Calculated properties

orthorhombic BiCu₅Y₂ (space group Amm2) by r2SCAN → E_form -0.39 eV atom⁻¹
InGa3S6 (space group C2/m) by r2SCAN+rVV10 → E_form -0.78 eV atom⁻¹
monoclinic GeP (space group C2/m) by r2SCAN → E_form -0.02 eV atom⁻¹ [experimental value: formation enthalpy -21 kJ/mol (298.15 K)]
PtO(SeO4) (space group I-4) by r2SCAN+rVV10 → E_form -0.36 eV atom⁻¹
tetragonal Co₄Mo₄Si₇ (space group I4/mmm) by r2SCAN → E_form -0.43 eV atom⁻¹
tetragonal Fe₂Pd₄Sn₅Ti₂Zr₃ (space group P4₂/nmc) by r2SCAN → E_form -0.63 eV atom⁻¹
monoclinic La₂PtSe₄ (space group P2₁/c) by r2SCAN+rVV10 → E_form -1.77 eV atom⁻¹
orthorhombic MoO₄W (space group Pmc2₁) by r2SCAN+U → E_form -1.99 eV atom⁻¹